Calculated properties

harmonic transition-state theory on RPBE//rev-vdW-DF2 predicts that the reaction Rh(MeCp)* + O* → Rh* + cyclo[C(CH3)(O)CHCHCHCH]* on Rh(211) (remark: an adsorbate's ring lies on the surface, and has nearly left its metal; the saddle is only one stage's, and another may be higher; a much lower path may exist; DFT didn't follow the whole path) has a log10 of the forward rate constant in s⁻¹ (200 °C, per site at unit coverages) of -11.0, a log10 of the forward rate constant in s⁻¹ (300 °C, per site at unit coverages) of -6.8 and a log10 of the forward rate constant in s⁻¹ (400 °C, per site at unit coverages) of -3.9.
HSE06 hybrid DFT predicts that a nitrogen dopant on an oxygen site adjacent to a lanthanum dopant on a zirconium site in m-ZrO2 (charge +3, spin 1/2, on the O site with 3 Zr at a mean 2.09 Å, about C1 symmetry, nucleus: O with 1 N at 1.36 Å and 3 Zr at 2.30 to 2.36 Å, 1.36 Å from the atom with the most spin) has an isotropic ¹⁷O hyperfine coupling a of -14.7 MHz, an axial ¹⁷O hyperfine coupling b (A∥ = a + 2b) of -23.7 MHz, a quadrupole coupling eQVzz/h of ¹⁷O of -12.2 MHz, a field-gradient asymmetry η of 0.44, a net spin on the atom (in its Voronoi cell) of 0.123 electrons and a net s spin on the atom (in its PAW sphere) of 0.002 electrons.
r2SCAN meta-GGA predicts that a gold dopant on a carbon site in zirconium carbide (ZrC) (space group #225) (rich limits from the elemental reference phases or the onset of spontaneous vacancy formation, neglecting secondary compound phases) (remark: not checked against measurements) has a solution energy (Zr-rich, Au from bulk Au) of 2.55 eV and a solution energy (C-rich, Au from bulk Au) of 3.69 eV.
r2SCAN meta-GGA predicts that an O atom (bonded to 2 Ga and 1 Zn; 4.00 Å from the defect) at interstitial H (charge -1; as H on metal; nearest metals Zn at 1.6 Å, Zn at 1.7 Å, Ga at 3.0 Å, Ga at 3.1 Å and Zn at 3.6 Å) in amorphous In-Ga-Zn oxide (In:Ga:Zn = 1:1:4) (remark: not checked against measurements; a learned potential made the glass; usually not the lowest form at this charge; without the cell's charged background, about 0.2 eV higher per unit of positive charge; with the core hole its sign may differ) has an initial-state O 1s binding-energy shift (relative to its element's mean in the defect-free film) of 0.36 eV and an initial-state O 1s binding-energy shift (relative to the same atom without the defect) of -0.05 eV.